DFT (PBEsol) gives a lone Al adatom at a step of Ir(100) whose edge runs along a close-packed row (remark: the same calculation in r2SCAN+rVV10 missed its lab check on barriers) a terrace hopping barrier, upper terrace of 1.123 eV, an Ea for hopping along the step foot of 0.767 eV, a barrier for adatom descent by rolling over the step edge, from the upper-edge site of 1.407 eV, an ESB for a descending hop (descent transition state relative to terrace transition state) of 0.342 eV, a step-down diffusion barrier via atomic exchange, relative to the upper-edge site of 1.767 eV and an Ehrlich–Schwoebel barrier for exchange (step-descent saddle energy minus terrace saddle energy) of 0.702 eV.